Formula	Symmetry	System	Method	Remark	Result
Pt2ScZn	I4/mmm	uniaxially strained by -2.25% along [100]	HSE06	without LO-TO splitting	highest phonon wavenumber at q = 0 (without LO–TO splitting) 277 cm^-1
PbZn3Te2Se2	Cmm2	-	OFR2	-	theoretical band-gap energy 0.82 eV
N2Sr	I4/mmm	-	PBEsol	-	Debye temperature derived from elastic moduli 400.7 K
TeTi3	P63/mmc	-	LDA	-	V/N 16.6 Å³/atom